With DFT-PBEsol, we obtain for F at the O position (4-fold site) in orthorhombic GdCrO3 (gadolinium orthochromite) [Pnma] (1/24 substitution) (remark: not the ground state) a substitution energy of 0.76 eV.

With DFT-PBEsol, we obtain for a (10-10)-oriented slab of Ca3Mg3In2Ga (slab thickness of about 14 Å, surface indexed in the ordered cell) (remark: doubtful) a density of states within about 0.2 eV of the Fermi level of 0.599 states/eV per atom.

With DFT-HSE06, we obtain for cubic BaPbHf2O6 [Fm-3m] a mean electron effective mass of 0.37 m_e.

Calculations on Sb at the As position in tetragonal Sc4AsSe3 [I4/mmm] (1/4 substitution) with DFT-HSE06 yield a density of states within about 0.4 eV of the Fermi level of 0.390 states/eV per atom.

With DFT-HSE06, we obtain for the (1 0 1) surface of tetragonal RbAuS2 [P4/mbm] (14.5 Å thick layer) an electron affinity of 2.90 eV.

With DFT-HSE06, we obtain for cubic CrIrAl2 [Fm-3m] (remark: doubtful: it includes the strain energy of another functional's geometry) a formation energy of -0.75 eV/atom.

With DFT-HSE06, we obtain for RbNa2Bi [Fm-3m] a computed smallest direct gap of 0.394 eV.

With DFT-PBEsol, we obtain for tetragonal InVO4 (indium orthovanadate) [I4_1/a] a bulk modulus of 161 GPa. In the lab, InVO4 (CrVO4-type, Cmcm) shows a bulk modulus of 69 GPa.

Calculations on the (0 0 1) surface of monoclinic FePt2Ni6 [C2/m] (14.4 Å thick layer) with DFT-r2SCAN yield a surface energy of 2.31 J/m2.

With DFT-PBEsol, we obtain for a neutral Zr vacancy in rhombohedral Zr2VAl3 [R-3m] (pure-element reservoirs, 24-atom supercell) a formation energy of 3.17 eV.

Calculations on a neutral Ag-on-Ga antisite defect (next to 2 Ag and 10 Ga) in cubic AgGa7 [Fm-3m] (32 atoms per supercell) with SOGGA (remark: doubtful) yield a density of states within about 0.4 eV of the Fermi level of 0.358 states/eV per atom.

With DFT-HSE06, we obtain for Y at the La position in rhombohedral La2RuNi3 [R-3m] (1/8 substitution) a density of states within about 0.4 eV of the Fermi level of 0.539 states/eV per atom.